We ran r²SCAN+rVV10 on orthorhombic SrLa₃Te₄ [Cmmm] and found that its V/N is 34.3 A^3/atom.
We ran r2SCAN on Sc2NiSn2 [C2/m] and found that its mean Bader atomic volume of scandium is 12.6 Å^3, its mean Bader atomic volume of nickel is 18.8 Å^3 and its mean Bader atomic volume of tin is 29.0 Å^3.
We ran r2SCAN on tetragonal RhPdPt₆ [P4/mmm] and found that its electronic density of states at the Fermi level N(EF) is 1.17 per eV per atom.
When rhombohedral Pt₄Ag [R-3m] is calculated with r2SCAN, the imaginary part of the interband dielectric function at 0.5 eV is 125, the imaginary part of the interband dielectric function at 0.75 eV is 70, the imaginary part of the interband dielectric function at 1 eV is 46, the imaginary part of the interband dielectric function at 1.25 eV is 35, the imaginary part of the interband dielectric function at 1.5 eV is 27 and the imaginary part of the interband dielectric function at 2 eV is 18.
We ran r2SCAN on cubic Co₂P [Fm-3m] and found that its K0 is 244 GPa.
When triclinic C₄H₈Br₂CdO₄Pb₂ [P-1] is calculated with r²SCAN+rVV10 shifted to the HSE06 gap, the energy at which direct absorption first reaches 1 per micrometre is 4.56 eV, the calculated absorption onset energy minus bandgap is 0.25 eV, the energy at which direct absorption first reaches 10 per micrometre is 4.90 eV, the 589 nm absorption coefficient due to k-conserving transitions is 0.00 per μm and the ideal solar cell efficiency for a 0.5 μm thick absorber with direct absorption only is 0.0 %.
We ran r2SCAN on trigonal LiPbYF₆ [P-31c] and found that its valence-band hole effective mass within the ab plane is 2.1 m0 and its effective mass of holes in the c direction is 1.1 m0.
When orthorhombic Sr₂YZn₄Si₄ [Immm] is calculated with r2SCAN, the reflectance trough wavelength is 740 nm and the reflectance at the dip is 36 %.
When trigonal SrAlPuO₆ [P-31c] is calculated with r²SCAN shifted to the HSE06 gap, the long-wavelength index of refraction is 2.11, the clamped-ion dielectric permittivity ε(∞) is 4.46, the refractive index at a wavelength of 589 nm is 2.22, the long-wavelength birefringence is 0.189, the birefringence (λ = 589 nm) is 0.231 and the νd is 11.
We ran r²SCAN+rVV10 on monoclinic K₂ErSbTe₄ [P2/m] and found that its me* is 0.26 m0.
We ran r²SCAN+rVV10 on hexagonal ZrTeS [P6₃mc] and found that its imaginary part of the interband dielectric function at 3 eV is 5.5 and its imaginary part of the interband dielectric function at 5 eV is 9.1.
When rhombohedral MnCr₂TiO₆ [R3] is calculated with r²SCAN+U shifted to the HSE06 gap, the long-wavelength index of refraction is 2.31, the clamped-ion dielectric permittivity ε(∞) is 5.34, the refractive index at a wavelength of 589 nm is 2.43, the long-wavelength birefringence is 0.040, the birefringence (λ = 589 nm) is 0.039 and the νd is 13.